## W at the (11-24)[1-100] symmetric tilt grain boundary in hcp Ru, 1.55 solute atoms per nm²
r2SCAN results
remark: this method missed its lab check
segregation energy at the most stable site, relative to the most stable site in bulk Ru (negative = bound): -0.10 eV